DFT results

rock-salt ZnO (No. 225) (-1.5% strain along the [111] axis, no transverse cell relaxation) was studied in r²SCAN, where its strain energy equals 2.213 meV per atom and its σ (uniaxial, tension positive) equals -4.897 GPa.

Within MACE-MPA-0 (machine-learned potential), MnFe2Rh (I4/mmm) is found to have a C44 of 106.0 GPa, a ν (Hill average) of 0.258, a longitudinal sound velocity vl (polycrystalline) of 5.218 km s⁻¹, a transverse sound velocity vt of the polycrystalline aggregate of 2.981 km s⁻¹ and a θD^el of 424.2 K.

Zr2Hf3Ir (No. 166) was studied in r²SCAN, where its electron-phonon resistivity at 300 K equals 52.2 micro-ohm cm.

YTlGeI6 (P312) was studied in PBEsol, where its electron band mass equals 0.72 m0.

In2AlN3 (No. 156) (at 5 GPa) was studied in PET-OMAD-S (machine-learned potential), where its mean atomic volume equals 13.4 A^3/atom.

ZrInSb2 (Amm2) was studied in r²SCAN, where its EPC constant λ equals 0.356 and its electronic MFP λe (T = 300 K) equals 11.86 nm.

Within r²SCAN, Pd9CdIn2 (No. 164) is found to have a density ρ of 11.27 g/cc, a mean distance to the closest neighbouring atom of 2.812 Å, an a-axis lattice constant of 5.652 Å, a length of lattice vector c of 6.920 Å, a mean In–neighbor distance (12 nearest neighbors) of 2.823 Å and a mean Cd–neighbor distance (12 nearest neighbors) of 2.832 Å.

Rh2Ni3 (No. 71) was studied in optB88-vdW (remark: doubtful: it includes the strain energy of another functional's geometry), where its ΔHf equals 0.05 eV/atom.